DFT results

| compound | symmetry | method | Ni-site bond length averaged over the 12 nearest neighbours [angstrom] |
|---|---|---|---|
| intermetallic NiAg4Cu3 | No. 12 | r²SCAN | 2.727 |
| intermetallic NiCu4Ag2In2 | No. 12 | r²SCAN | 2.751 |
| intermetallic Ni3PtCu4 | No. 10 | r²SCAN | 2.551 |
| intermetallic Ni3AgCu4 | No. 10 | PBEsol | 2.546 |
| WTaMoNi5 | Cm | PBEsol | 2.596 |
| AlNi7 | P2/m | r²SCAN | 2.483 |
| intermetallic Ni3Pt2Ag | No. 8 | PBEsol | 2.631 |
| Zr3Ti2VNi2 | C2 | r²SCAN | 2.861 |